1. Ti2AgAl5 (P2, no. 3): EAM (force field) (remark: without LO-TO splitting) highest optical phonon frequency at Γ 289 cm^-1
2. CsBa (C2/m, no. 12): DFT-PBEsol a 9.433 Å, unit cell dimension b 28.37 Å, length of lattice vector c 4.581 Å, crystal density 2.929 g/cm³, nearest-neighbor distance averaged over all atoms 4.480 Å, conventional unit cell angle β 90.02 deg
3. MgMnSeTe (Pmm2, no. 25): DFT-r2SCAN (remark: not the ground state; without LO-TO splitting) highest optical phonon frequency at Γ 272 cm^-1
4. Li2TaOF5 (P31, no. 144): DFT-PBE calculated smallest direct gap 4.858 eV
5. CoCl2, free-standing 2D crystal, under an in-plane biaxial strain of +2.4%: DFT-HSE06 calculated E_gap 4.24 eV
6. ErFe4Al8 (I4/mmm, no. 139): DFT-PBE enthalpy of formation -0.43 eV per atom
7. Co3Ir2Si10 (C2/m, no. 12): DFT-PBEsol crystal density 6.884 g/cm³, nearest-neighbor distance averaged over all atoms 2.299 Å, a 6.614 Å, unit cell dimension b 3.822 Å, length of lattice vector c 16.22 Å, conventional unit cell angle β 97.69 deg
8. SnGe2SiO8 (Pmmm, no. 47): DFT-PBE a 2.944 Å, unit cell dimension b 6.368 Å, length of lattice vector c 6.431 Å, crystal density 5.787 g/cm³, nearest-neighbor distance averaged over all atoms 1.891 Å, minimum first-shell coordination distance d_min of O 1.845 Å